tetragonal Na$_2$PdH$_4$ (I4/mmm) was studied in hybrid DFT (HSE06), where its calculated largest gap near E$_F$ equals 3.475 eV and its calculated highest occupied to lowest unoccupied eigenvalue gap equals 3.475 eV.

Within optB88-vdW, tetragonal LaNiGeN(100) (P4/nmm) (film thickness 5.7 Å) is found to have a work function of 2.88 eV.

A neutral missing Se atom ($\mathrm{v_{Se}}$) (3-fold site) in monoclinic Ti$_2$Se$_3$ (P2$_1$/m) (supercell size: 30 atoms) was studied in AM05, where its density of states within about 0.4 eV of the Fermi energy equals 0.860 states/eV per atom.

tetragonal K$_2$MnI$_5$(100) (I4mm) (film thickness 12.5 Å) was studied in r²SCAN+rVV10, where its γ$_{surf}$ equals 0.15 J m-2.

La at the Y position ($\mathrm{La_{Y}}$) in tetragonal Y$_2$HfN$_3$ (I4/mmm) (1 in every 10 substituted) was studied in r²SCAN-L, where its density of states within about 0.4 eV of the Fermi energy equals 0.191 states/eV per atom.

Within DFT-PBEsol, monoclinic RuPd$_3$Si$_3$Ge (Pm) is found to have a cell volume per atom of 14.4 Å³/atom.

The (010) surface of Mo2C (Pnnm) (10.4 Å film) was studied in hybrid DFT (HSE06) (remark: doubtful: it includes the strain energy of another functional's geometry), where its γ$_{surf}$ equals 3.24 J m-2.

tetragonal LaVO$_4$ (P4/nbm) was studied in DFT (LDA) (remark: doubtful: it includes the strain energy of another functional's geometry), where its E$_{form}$ equals -3.22 eV per atom.

Within hybrid DFT (HSE06), Ta at the Re position ($\mathrm{Ta_{Re}}$) in double perovskite Ba$_2$CaReO$_6$ (I4/m) (1 in every 4 substituted) is found to have a density of states within about 0.4 eV of the Fermi energy of 0.285 states/eV per atom.

orthorhombic ZrCoSi(100) (Pnma) (film thickness 6.4 Å) was studied in PET-OMat-S (machine-learned potential), where its γ$_{surf}$ equals 2.12 J m-2.

Eu at the K position ($\mathrm{Eu_{K}}$) in tetragonal KNbO$_3$ (P4mm) (1 in every 6 substituted) was studied in DFT-PBEsol, where its lattice constant a equals 3.988 angstrom, its lattice parameter c equals 3.989 angstrom, its average nearest-neighbor distance at the 12-coordinate dopant site equals 2.759 angstrom and its per-atom volume change ΔV/V$_0$ equals -0.979 %.

tetragonal La$_2$Pd$_4$Al$_3$Si (P$\bar{4}$m2) was studied in DFT (r2SCAN), where its lattice constant a equals 4.384 angstrom and its lattice parameter c equals 10.08 angstrom.

orthorhombic TaRhGe(010) (Pnma) (film thickness 3.8 Å) was studied in WC, where its calculated bandgap equals 0.00 eV.

monoclinic Rb$_4$Hg$_2$O(110) (C2/m) (film thickness 12.3 Å) was studied in DFT (LDA), where its density of states within about 0.2 eV of the Fermi energy equals 0.449 states/eV per atom.

Co at the Ga position ($\mathrm{Co_{Ga}}$) in MAX-phase V$_2$GaC (1 in every 8 substituted) was studied in DFT-PBEsol, where its density of states within about 0.4 eV of the Fermi energy equals 0.586 states/eV per atom, its spin polarization near the Fermi level equals -3.00 %, its net spin magnetization integrated over the cell equals 1.089 Bohr magnetons and its maximum site-projected spin moment equals 1.170 Bohr magnetons.

Ba6IrPtAu2 (R3) was studied in r²SCAN+D3(BJ)-ATM+SOC, where its density of states within about 0.4 eV of the Fermi energy equals 0.642 states/eV per atom.